[DFT-r2SCAN] monoclinic Cl4 I2 Rb2 Te1 (space group C2/m): formation energy = -1.27 eV per atom
[DFT-r2SCAN] ZrNiAl5 (space group P4/mmm): formation energy = -0.51 eV per atom
[DFT-r2SCAN] rhombohedral LaY2Si (lanthanum yttrium silicide) (space group R-3m): formation energy = -0.21 eV per atom
[r2SCAN+rVV10] tetragonal Cs4PtH4 (cesium platinum hydride) (space group P4/nmm): formation energy = -0.35 eV per atom
[r2SCAN+D4] trigonal Ge3 H2 I2 Si2 (space group P-3m1): formation energy = -0.05 eV per atom
[DFT-PBEsol] tetragonal intermetallic IrBe2 (space group I4/mmm): formation energy = -0.53 eV per atom
[vdW-DF3-opt2] orthorhombic IrO3 (iridium oxide) (space group Cmcm): formation energy = -0.58 eV per atom
[DFT-HSE06] cubic Ag1 Cl6 Rb2 Sb1 (space group Fm-3m): formation energy = -1.34 eV per atom
[HSE06+D3] rhombohedral As1 In1 Te2 (space group R-3m): formation energy = -0.08 eV per atom
[DFT-r2SCAN] monoclinic Cu1 O12 P3 Th2 (space group C2/c): formation energy = -2.92 eV per atom
[DFT-r2SCAN] monoclinic F1 O2 V1 (space group Pc): formation energy = -2.64 eV per atom
[r2SCAN+rVV10] wurtzite ZnPo: formation energy = -0.27 eV per atom
[DFT-r2SCAN] BaB2C4 (space group Amm2): formation energy = -0.29 eV per atom
[DFT-PBEsol] PbZrS3 (space group Pnma): formation energy = -1.17 eV per atom
[DFT-r2SCAN] tetragonal intermetallic WPd4Pt4 (space group I4/mmm): formation energy = -0.18 eV per atom
[DFT-r2SCAN] rhombohedral O3 Sr1 Te1 (space group R3c): formation energy = -2.03 eV per atom
[DFT-r2SCAN] rhombohedral HfTi2S6 (hafnium titanium sulfide) (space group R-3): formation energy = -1.59 eV per atom
[HSE06+D3] rhombohedral I3 Si1 (space group R-3): formation energy = -0.38 eV per atom
[r2SCAN+rVV10] tetragonal Y7Ru2N4 (yttrium ruthenium nitride) (space group I4/mmm): formation energy = -1.36 eV per atom
[DFT-r2SCAN] hexagonal intermetallic Ba5Ga5Sn (space group P-6m2): formation energy = -0.60 eV per atom
[optB86b-vdW] rhombohedral In2S3 (indium sulfide) (space group R3m): formation energy = -0.59 eV per atom; vs experimental value: In2S3 (I41/amd): formation enthalpy -82.8 kcal/mol, or -0.718 eV/atom (Knudsen mass spectrometry)
[r2SCAN+rVV10] orthorhombic intermetallic ThGaBi (space group Cmcm): formation energy = -0.55 eV per atom
[DFT-r2SCAN] orthorhombic LiCa3Cu2As3 (lithium calcium copper arsenide) (space group Amm2): formation energy = -0.97 eV per atom
[DFT-r2SCAN] orthorhombic PrBiO3 (praseodymium bismuth oxide) (space group Pnma): formation energy = -2.39 eV per atom
[optB88-vdW] orthorhombic K2SnP2 (potassium tin phosphide) (space group Ibam): formation energy = -0.44 eV per atom
[DFT-PBEsol] hexagonal Ti2SnAs (titanium tin arsenide) (space group P-6m2): formation energy = -0.63 eV per atom
[r2SCAN+rVV10] orthorhombic Ho3Ru2Ge3 (holmium ruthenium germanide) (space group Cmcm): formation energy = -0.88 eV per atom
[r2SCAN+rVV10] tetragonal BaPd2P2 (barium palladium phosphide) (space group P4/mmm): formation energy = -0.90 eV per atom
[r2SCAN+rVV10] KTh2Se6 (space group Immm): formation energy = -1.69 eV per atom
[DFT-r2SCAN] rhombohedral KPbF3 (potassium lead fluoride) (space group R3c): formation energy = -2.70 eV per atom
[r2SCAN+rVV10] monoclinic Ge1 In2 Li2 Se6 (space group Cc): formation energy = -0.82 eV per atom
[DFT-r2SCAN] hexagonal As2 Hg1 O6 (space group P63/mcm): formation energy = -1.14 eV per atom